DFT results

At the DFT-LDA level, Pd5PtGe3 (Amm2) shows an average bond length from Pt to its 4 closest atoms of 2.633 Å.